Al1 Mg7 (space group I4/mmm, tetragonal), point defect Mg_i^0, Al-rich limit, 40-atom supercell by PBEsol (remark: doubtful) -> formation energy 1.64 eV
Be1 Hg3 S3 Te1 (space group Amm2, orthorhombic) by r2SCAN -> hole mass (harmonic mean over directions) 0.117 m_e, energy of mixing from BeHg3Te4 and BeHg3S4 in the Amm2 structure -11.89 meV/atom
FeRh2Co (space group I-4m2), neutral Rh vacancy (site 2 of 2), 32-atom cell by HSE06 -> density of states within about 0.4 eV of the Fermi level 0.501 states/eV per atom, spin polarisation near the Fermi level -51.40 %, net spin moment of the cell 54.25 μB, largest spin moment on one atom 3.470 μB
Al2 Gd1 Si2 (space group P-3m1, trigonal) by r2SCAN -> density of states within about 0.2 eV of the Fermi level 0.320 states/eV per atom, spin polarisation near the Fermi level 10.80 %, largest spin moment on one atom 6.841 μB